DFT results

Calculations on GaSb:Ge (F-43m, N_Ge = 5.5×10²⁰ cm⁻³, 3.12% of Ga sites) (charge-neutral periodic doping, cell fixed to the undoped r2SCAN+rVV10 lattice, dopant site symmetry -43m) with DFT-r2SCAN (remark: not checked against measurements) yield a mean nearest-neighbor distance of Ge of 2.690 Å, a displacement of Ge from the lattice site of 0.00 Å and a mean nearest-neighbor distance of the replaced atom in the undoped host of 2.643 Å.